Simulation summary

According to r2SCAN+D3(BJ)+SOC, the (001) surface of Y4Ga2N (space group I4/mmm) (22.3 Å film) has a WF of 2.8 eV.
According to SG4, the (101̄0) facet of yttrium rhodium silicide Y₂Rh₃Si (space group #194) (t_film = 4.7 Å) has a WF of 3.2 eV.
At the HSE06 hybrid DFT level, a (001)-oriented film of La₂Au₄Ag₃ intermetallic (slab thickness of about 7 Å, indexed in the ordered cell, Au atoms nearest the surface replaced with Cu) shows a WF of 3.3 eV.
According to r2SCAN meta-GGA, Si substituting for Ga in a sheet of manganese gallium selenide Mn₂Ga₂Se₅ (with 25% silicon) (remark: not the ground state; doubtful) has a WF of 3.9 eV.